Task: estimate the PET-OMat-S (machine-learned potential) result for niobium indium carbide MAX phase (remark: without LO-TO splitting).
Answer: maximum zone-center phonon frequency (no LO-TO splitting) 622 cm^-1

Q: What does GGA-PBEsol give for Sr2Y2LiAgSe6 [Amm2] (remark: without LO-TO splitting)?
A: The maximum zone-center phonon frequency (no LO-TO splitting) is 399 cm^-1.